Task: estimate the r2SCAN result for Cr substituting for Rh at the Σ3 (111)[1-10] symmetric tilt grain boundary in CsCl-type RhAl (substituting on the most compressed Rh site, one solute atom per 0.61 nm²) (remark: not checked against measurements).
Answer: segregation energy relative to a substitutional site in bulk RhAl (negative = favorable segregation) -0.19 eV